Computed values

Calculations on a surface Hf atom (bonded to 6 O, and to S of the adsorbate; 1.0 Å below the adsorbate-free surface's top heavy atom) beside reacted EtSH (split into C2H5S (on Hf) and H (on O)) on bare monoclinic HfO2(001) (coverage 0.95 per nm²) with HSE06 ΔSCF on r²SCAN+rVV10 geometries (remark: its lab check passed, but had no case like this; the surface is metastable, as it has a lower form; other products may be lower; less sure for a transition metal in a compound) yield a Hf 4f7/2 CLS relative to the substrate component of 0.16 eV.